## diamond-cubic Ge (space group Fd-3m), complex of S on a lattice site and C on a lattice site, at the measured lattice, charge +1, spin 1/2, about C3v symmetry, nucleus: Ge with 4 Ge at 2.44 to 2.50 Å, 3.9 Å from the atom with the most spin, mean of 6 alike
r2SCAN on HSE06 geometries results
remark: the isotropic part lacks core polarization
⁷³Ge Fermi contact hyperfine interaction: -4.83 MHz
⁷³Ge anisotropic hf coupling A$_{aniso}$ (A∥ = A$_{iso}$ + 2A_aniso): -0.49 MHz